AlAs (F-43m, cubic), stretched along [100] with all other stress components relaxed to a constant 8 GPa hydrostatic pressure, stress and strain in excess of their hydrostatic values
functional: HSE06 on r2SCAN geometries
remark: past the first instability in r2SCAN; on a coarse k-mesh that may miss the band edges
band-gap energy at the highest point of the r2SCAN stress–strain curve: 0.00 eV